Mo(110)-(2×1) with 0.5 ML of O in threefold hollow sites, adsorbed atomic N, adsorption density 0.89 nm⁻²
functional: r2SCAN on r2SCAN+rVV10 geometries
work function of the adsorbate-covered surface: 5.18 eV

Ru(0001) (clean surface), reacted (benzene)(1,3-cyclohexadiene)ruthenium (split into C12H13Ru (on Ru) and H (on Ru)), adsorption density 0.99 nm⁻²
functional: r2SCAN on r2SCAN+rVV10 geometries
remark: other products may be lower
work function of the adsorbate-covered surface: 3.46 eV